{"formula": "tetragonal LaYZn2As2O2", "sg": "P4mm, No. 99", "case": "zirconium atom occupying an yttrium lattice site", "xc": "DD-RSH-CAM", "donor level (0/+1) above Ev [eV]": 1.34, "donor level (0/+1) below Ec [eV]": 0.45}